Simulation summary

When a Pb atom occupying an Al lattice site (Pb_Al) in a sheet of aluminum chloride AlCl3 (1 in 8) is calculated with r2SCAN, the unit-cell parameter a is 6.099 Å, the z_max − z_min of the atomic positions is 2.915 Å, the average distance from the dopant site to its 6 nearest neighbors is 2.683 Å and the relative change in area per atom is 4.648 %. We ran HSEsol on a (110)-oriented monoclinic Pb2Sn4S3Se3 surface (space group P2/m) (10.8 Å film) and found that its ionization potential (IP) is 4.92 eV. We ran HISS on the (100) surface of TbAgTe2 (space group P-421m) (6.9 Å film) (remark: not the ground state) and found that its net spin moment is 1.50 μ_B/atom. We ran PBEsol on monoclinic magnesium beryllium nickel oxide Mg3Be3NiO8 (space group C2/m) (remark: doubtful: the cell and its end members may not have kept one structure) and found that its energy relative to the composition-weighted average of Mg6NiO8 and Be6NiO8 in their Fm-3m forms is 109.2 meV/atom. When monoclinic AgH3NBr (space group P2_1/m) is calculated with PBEsol, the calculated energy band gap is 2.41 eV. We ran HSE06 on a (100)-oriented tetragonal rubidium potassium technetium oxide Rb2KTcO4 surface (space group I-4) (15.8 Å film) and found that its calculated energy band gap is 1.65 eV. We ran r2SCAN on a Si atom occupying a N lattice site (Si_N) (site 2 of 2) in orthorhombic MgGeN2 (1 in 16) and found that its ΔE_sub is 5.23 eV. We ran PET-MAD-S 1.6 (machine-learned potential) on orthorhombic Nb9TeSe5 (space group Fmm2) (remark: doubtful: it includes the strain energy of another functional's geometry) and found that its energy relative to the composition-weighted average of Nb3Te2 and Nb3Se2 in their I4/mmm forms is 1.055 meV/atom. When Au2CdSiSe4 (space group Pmn21) is calculated with r2SCAN, the E_form is -0.33 eV per atom. When a (111)-oriented L12 NbRh3 surface (11.1 Å film) is calculated with PBEsol, the calculated energy band gap is 0.00 eV. When HfFe2Ge (space group Fm-3m) is calculated with PBEsol+DMFT, the calculated energy band gap is 0.00 eV. We ran r²SCAN+D3(BJ) on a sheet of TaMoS2Se2 (space group Pmc21) (1 layer) and found that its density of electronic states g(E) within roughly 0.2 eV on either side of the Fermi level is 0.448 states/eV per atom. When the neutral Hf vacancy (V_Hf) in tetragonal HfTi5C3N3 (space group P4mm) (48-atom cell) is calculated with HSE06, the density of electronic states g(E) within roughly 0.4 eV on either side of the Fermi level is 0.198 states/eV per atom. When a (001)-oriented monoclinic barium titanium oxide BaTiO3 surface (space group C2/m) (18.1 Å film) is calculated with PBEsol, the surface energy γ is 0.67 J/m2. When a (110)-oriented orthorhombic intermetallic NbNi2 surface (space group Cmcm) (7.7 Å film) is calculated with PBEsol, the vacuum work function is 3.76 eV. We ran HSE12s on a (100)-oriented orthorhombic strontium hafnium telluride Sr2HfTe4 surface (space group Pbam) (8.2 Å film) and found that its ionization potential (IP) is 4.97 eV. When the neutral Al vacancy (V_Al) (10-fold site) in rhombohedral intermetallic Ir2CuAl4 (space group R-3m) (49-atom cell) is calculated with r2SCAN, the mean outward relaxation of the nearest neighbours around the defect is -0.056 Å and the displacement d_max of the most displaced host atom is 0.092 Å. When tetragonal intermetallic Fe4Pt2Ni (space group I4mm) is calculated with PBEsol, the volume per atom is 12.2 Å³ per atom. We ran r2SCAN on the neutral Ti vacancy (V_Ti) (site 2 of 3) in trigonal ZrTi3Sb2P2 (space group P3m1) (32-atom cell) and found that its density of electronic states g(E) within roughly 0.4 eV on either side of the Fermi level is 0.520 states/eV per atom. When the neutral O vacancy (V_O) (site 1 of 6) in monoclinic strontium lead titanium oxide SrPbTi2O6 (space group C2/m) (40-atom cell) is calculated with HSE06, the displacement d_max of the most displaced host atom is 0.201 Å. When a Pt atom occupying a Ni lattice site (Pt_Ni) in orthorhombic zirconium nickel boride ZrNiB4 (space group Cmmm) (1 in 4) is calculated with HSE12s+SOC, the density of electronic states g(E) within roughly 0.4 eV on either side of the Fermi level is 0.216 states/eV per atom. When a (100)-oriented tetragonal intermetallic BaCuGa3 surface (space group I4mm) (6.6 Å film) is calculated with r2SCAN, the density of electronic states g(E) within roughly 0.2 eV on either side of the Fermi level is 0.570 states/eV per atom. When a W atom occupying a Mo lattice site (W_Mo) in rhombohedral intermetallic Mo2Cr3Fe (space group R-3m) (1 in 8) is calculated with PBEsol, the density of electronic states g(E) within roughly 0.4 eV on either side of the Fermi level is 1.350 states/eV per atom. When Bi substituting for S in GeS2 (space group P42/nmc) (1 in 16) is calculated with rVV10, the ΔE_sub is 1.31 eV. When a (110)-oriented cubic intermetallic TiIrCuAl surface (space group F-43m) (6.4 Å film) is calculated with vdW-DF-cx (remark: doubtful: it includes the strain energy of another functional's geometry), the surface energy γ is 2.30 J/m2. When a (100)-oriented tetragonal Cd4AsSe2I surface (space group I-42m) (9.3 Å film) is calculated with HSE06, the calculated Eg (direct) is 1.890 eV. We ran PBEsol on a Br atom occupying a Se lattice site (Br_Se) in tetragonal scandium copper selenide Sc2CuSe4 (space group I4_1/amd) (1 in 16) and found that its ΔE_sub is -1.08 eV. When triclinic BaMnP2O7 (space group P-1) is calculated with r2SCAN, the net spin moment is 0.45 μ_B/atom. When BeB2C2 (space group Pmmn) is calculated with r²SCAN+rVV10, the calculated width of the largest electronic gap close to EF is 0.378 eV and the calculated energy separation between the highest filled and lowest empty states is 0.378 eV. When a neutral Sr vacancy in SrCr2As2 (space group I4/mmm) (25-atom cell) is calculated with r2SCAN (remark: not the ground state), the mean outward relaxation of the nearest neighbours around the defect is 0.037 Å and the displacement d_max of the most displaced host atom is 0.144 Å. We ran optB88-vdW on tetragonal Cs2RuF2I4 (space group I4/mmm) and found that its maximum local spin moment is 1.491 Bohr magnetons. When a (110)-oriented monoclinic ordered Sr0.2Ca0.8S surface (space group C2/m) (11.4 Å film) is calculated with HSE06, the mean nearest-neighbour (NN) spacing is 2.712 Å, the z_max − z_min of the slab's atomic positions is 10.81 Å and the minimum distance between any two atoms is 2.518 Å.